{"compound": "CO2-III", "method": "HSE06+D3", "remark": "doubtful: two programs disagree under rVV10", "lattice constant a [Å]": 5.581, "lattice constant b [Å]": 4.971}
{"compound": "cesium manganese fluoride (Cs2MnF5)", "space_group": "#123", "system": "under biaxial strain of +0.5% in the (001) plane", "method": "GGA-PBEsol", "remark": "not the ground state", "lattice constant a [Å]": 6.315, "lattice constant c [Å]": 4.263, "density [g/cm³]": 4.061, "mean distance to the nearest neighbour [Å]": 2.208, "shortest distance from Mn to its first shell of neighbours [Å]": 1.863, "longest distance from Mn to its first shell of neighbours [Å]": 1.863, "experiment": "unstrained Cs2MnF5 (P4/mmm): a = 6.42, c = 4.229 Å (298 K, X-ray diffraction)"}
{"compound": "CaEuFe4Si4", "space_group": "Cmmm", "system": "-1% biaxial strain in the (010) plane", "method": "GGA-PBEsol", "lattice constant a [Å]": 5.474, "lattice constant b [Å]": 9.914, "lattice constant c [Å]": 5.470, "density [g/cm³]": 5.905, "mean distance to the nearest neighbour [Å]": 2.411, "shortest distance from Fe to its first shell of neighbours [Å]": 2.256}
{"compound": "In4BNP4", "space_group": "#160", "method": "r2SCAN meta-GGA", "lattice constant a [Å]": 3.862, "lattice constant c [Å]": 48.18, "density [g/cm³]": 4.867, "mean distance to the nearest neighbour [Å]": 2.270, "shortest distance from B to its first shell of neighbours [Å]": 1.940, "longest distance from B to its first shell of neighbours [Å]": 1.940}
{"compound": "tantalum silicide (TaSi2)", "space_group": "#12", "method": "r2SCAN meta-GGA", "lattice constant a [Å]": 9.374, "lattice constant b [Å]": 2.807, "lattice constant c [Å]": 8.217, "density [g/cm³]": 8.045, "mean distance to the nearest neighbour [Å]": 2.581, "β of the conventional cell [°]": 115.1, "experiment": "TaSi2 (P6222): density 9.1 g/cm³ (ceramic, 298 K)"}
{"compound": "W-Ir compound WIr8", "space_group": "#139", "method": "GGA-PBEsol", "lattice constant a [Å]": 8.157, "lattice constant c [Å]": 3.839, "density [g/cm³]": 22.39, "mean distance to the nearest neighbour [Å]": 2.684}
{"compound": "Au8Bi2Sb", "space_group": "C2/m", "method": "r2SCAN meta-GGA", "remark": "doubtful", "lattice constant a [Å]": 7.795}
{"compound": "silver copper chloride (Ag4CuCl5)", "space_group": "#160", "system": "under biaxial strain of +0.8% in the (0001) plane", "method": "HSE06 hybrid DFT", "lattice constant a [Å]": 4.156, "lattice constant c [Å]": 52.20, "density [g/cm³]": 4.290, "mean distance to the nearest neighbour [Å]": 2.528, "shortest distance from Cl to its first shell of neighbours [Å]": 2.351, "longest distance from Cl to its first shell of neighbours [Å]": 2.613}